Crystal, System, Functional, Remark, Result
amorphous Ga2O3, "Ga atom (neighbours O at 1.76, 1.83, 1.86 and 1.90 Å; nearest metal Ga at 2.71 Å; 3.0 Å from the defect) at an O vacancy (charge +2; the missing O was bonded to 3 Ga; nearest metals Ga at 2.1 Å, Ga at 2.4 Å, Ga at 3.0 Å, Ga at 3.2 Å and Ga at 3.5 Å)", r²SCAN, such values missed their lab check; a learned potential made the glass; the structure isn't a minimum in HSE06; includes a lasting rearrangement of the glass, gallium-71 quadrupolar coupling C_Q -24.8 MHz; ηQ 0.28
non-crystalline InGaZnO4 formed by cooling at 270 kelvin per picosecond, "Ga atom (neighbours O at 1.88, 1.89, 1.93, 1.93 and 2.06 Å; nearest metal Zn at 2.96 Å; 2.49 Å from the defect) at interstitial H (charge +1; as a hydroxyl; nearest metals Ga at 2.3 Å, In at 2.5 Å, Ga at 2.5 Å, Zn at 2.6 Å and Ga at 2.7 Å)", HSE06 on r2SCAN geometries, "such values missed their lab check; a learned potential made the glass; the sign means little, as η is near 1", gallium-71 quadrupolar coupling C_Q 16.5 MHz; ηQ 0.96
amorphous 1:3:2 indium-gallium-zinc oxide, "Ga atom (bonded to 4 O; 3.74 Å from the defect) at an O vacancy (charge 0; the missing O was bonded to 2 In, 1 Ga and 1 Zn; nearest metals In at 1.4 Å, Ga at 1.6 Å, In at 2.5 Å, Zn at 2.6 Å and Ga at 3.7 Å)", LAK on r2SCAN geometries, such values missed their lab check; a learned potential made the glass, gallium-71 quadrupolar coupling C_Q -20.1 MHz
amorphous 2:1:1 indium-gallium-zinc oxide, "Ga atom (bonded to 4 O; 3.74 Å from the defect) at interstitial H (charge -1; as H on metal; nearest metals Zn at 1.6 Å, In at 1.8 Å, In at 3.2 Å, In at 3.4 Å and Ga at 3.5 Å)", HSE06 on r2SCAN geometries, such values missed their lab check; a learned potential made the glass; usually not the lowest form at this charge; includes a lasting rearrangement of the glass, gallium-71 quadrupolar coupling C_Q -16.3 MHz